Computed values

The reaction O-Ni(EtCp)* + H2O → O-Ni(OH)* + EtCpH (co-reactant's ligand exchange; following O-H* + Ni(EtCp)2 → O-Ni(EtCp)* + EtCpH; the grafted Ni is bonded to one O and one OH of the surface) on α-cristobalite SiO₂(101) with 4.9 single Si-OH groups per nm² (A = 1.63 nm² per surface cell) was studied in transition-state theory on RPBE//r²SCAN+rVV10 (remark: r2SCAN+rVV10 missed its lab check on barriers; a lower path may exist), where its log10 of the rate in s⁻¹ per unoccupied site for gas-phase reactant at 1 Torr crossing the barrier at 100 °C equals -8.1, its log10 of the rate in s⁻¹ per unoccupied site for gas-phase reactant at 1 Torr crossing the barrier at 200 °C equals -6.0, its log10 of the rate in s⁻¹ per unoccupied site for gas-phase reactant at 1 Torr crossing the barrier at 300 °C equals -4.6, its log10 of the rate in s⁻¹ per unoccupied site for gas-phase reactant at 1 Torr crossing the barrier at 400 °C equals -3.6, its log10 k_ads→TS (k in s⁻¹) at 100 °C equals -1.9 and its log10 k_ads→TS (k in s⁻¹) at 200 °C equals 1.2.
Within transition-state theory on rev-vdW-DF2//r²SCAN+rVV10, the reaction Si3H8(g) → SiH(SiH3)2* + H* (dissociative adsorption; SiH(SiH3)2 goes to the Si adatom and H to the Si rest atom) at an adatom and the nearest rest atom (bare Si and bare Si) on clean adatom-reconstructed Si(111)-2×2 (in-plane supercell area of 1.54 nm²) (remark: r2SCAN+rVV10 missed its lab check on barriers) is found to have a log10 of the gas-surface reaction rate per available site (s⁻¹) at a reactant partial pressure of 1 Torr and 400 °C of 0.7, a log10 of the gas-surface reaction rate per available site (s⁻¹) at a reactant partial pressure of 1 Torr and 600 °C of 0.9, a log10 of the gas-surface reaction rate per available site (s⁻¹) at a reactant partial pressure of 1 Torr and 800 °C of 1.1, a log10 of the gas-surface reaction rate per available site (s⁻¹) at a reactant partial pressure of 1 Torr and 1000 °C of 1.3, a log10 surface reaction rate constant (s⁻¹, from the adsorbed state, 400 °C) of 8.1 and a log10 surface reaction rate constant (s⁻¹, from the adsorbed state, 600 °C) of 9.0.
The reaction Si3H8(g) → Si3H7* + H* (dissociative adsorption) at neighbouring atoms of two dimers in one row (bare Ge and bare Ge) on clean Ge(001)-2×1 (2.56 nm² cell) was studied in transition-state theory on HSE06-D3(BJ)//r²SCAN+rVV10 (remark: r2SCAN+rVV10 missed its lab check on barriers), where its log10 of the rate in s⁻¹ per unoccupied site for gas-phase reactant at 1 Torr crossing the barrier at 300 °C equals 3.0, its log10 of the rate in s⁻¹ per unoccupied site for gas-phase reactant at 1 Torr crossing the barrier at 400 °C equals 2.5, its log10 of the rate in s⁻¹ per unoccupied site for gas-phase reactant at 1 Torr crossing the barrier at 500 °C equals 2.2, its log10 k_ads→TS (k in s⁻¹) at 300 °C equals 7.1, its log10 k_ads→TS (k in s⁻¹) at 400 °C equals 7.9 and its log10 k_ads→TS (k in s⁻¹) at 500 °C equals 8.6.